Simulation summary

β-Si₃N₄, pair made of a C substitutional on N and interstitial O, charge +2, spin 1/2, on the N site with 3 Si at a mean 1.73 Å, about C1 symmetry, nucleus: Si with 4 N at 1.71 to 1.94 Å, 2.79 Å from the atom with the most spin by PBEsol on HSE06 geometries → ∫(ρ↑ − ρ↓) dV over the atom's Voronoi cell 0.027 electrons
monoclinic HfO₂ in P2₁/c, W substitutional on Hf, charge -1, spin 3/2, about C1 symmetry, nucleus: Hf with 7 O at 2.05 to 2.26 Å, 3.37 Å from the atom with the most spin by HSE06 hybrid DFT → ∫(ρ↑ − ρ↓) dV over the atom's Voronoi cell 0.005 electrons, atomic d spin population ρ_d (PAW sphere) 0.005 electrons
GaP, missing P atom, charge 0, spin 1/2, about Cs symmetry, nucleus: Ga with 3 P at 2.35 to 2.41 Å, with the most spin, mean of 2 alike by DD-PBE0 on HSE06 geometries (remark: this charge is never the stable one) → ∫(ρ↑ − ρ↓) dV over the atom's Voronoi cell 0.158 electrons
Si, pair made of Au on a lattice site and interstitial H, charge -1, spin 1/2, about C1 symmetry, nucleus: Si with 4 Si at 2.36 to 2.37 Å, 3.81 Å from the atom with the most spin by r2SCAN on HSE06 geometries → ∫(ρ↑ − ρ↓) dV over the atom's Voronoi cell 0.035 electrons
sinoite (Si₂N₂O), Ti substitutional on Si, charge -2, spin 1, about C1 symmetry, nucleus: Si with 3 N at 1.64 to 1.76 Å and 1 O at 1.65 Å, 2.98 Å from the atom with the most spin, mean of 2 alike by DD-PBE0 on HSE06 geometries (remark: this charge is never the stable one; the ground state is unsure) → ∫(ρ↑ − ρ↓) dV over the atom's Voronoi cell 0.018 electrons
4H-SiC in P63mc, vacancy of C next to a vacancy of Si, 4H polytype, charge +1, spin 3/2, on the hexagonal site of C and the hexagonal site of Si, about C3v symmetry, nucleus: Si with 4 C at 1.88 to 1.89 Å, 4.61 Å from the atom with the most spin, mean of 3 alike by PBEsol on HSE06 geometries (remark: a state with opposed spins is lower; not HSE06's ground state; not a gapped ground state in this method) → ∫(ρ↑ − ρ↓) dV over the atom's Voronoi cell 0.008 electrons
HfZrO4 in Pc, vacancy of O next to a vacancy of Zr, polar orthorhombic phase, Hf and Zr in alternate (001) planes, charge -3, spin 1/2, on the O site with 1 Hf and 2 Zr at a mean 2.11 Å, about C1 symmetry, nucleus: Hf with 6 O at 2.02 to 2.22 Å, 3.53 Å from the atom with the most spin by PBEsol on HSE06 geometries → ∫(ρ↑ − ρ↓) dV over the atom's Voronoi cell 0.271 electrons
InGaZnO₄ in P2/m, Re substitutional on Ga, Ga and Zn ordered in rows, charge +3, spin 1/2, about Cs symmetry, nucleus: Re with 5 O at 1.79 to 2.08 Å, part of the defect and with the most spin by HSE06 hybrid DFT → ∫(ρ↑ − ρ↓) dV over the atom's Voronoi cell 0.681 electrons, s-orbital spin population in the atom's PAW sphere 0.007 electrons, atomic p spin population ρ_p (PAW sphere) 0.003 electrons, atomic d spin population ρ_d (PAW sphere) 0.697 electrons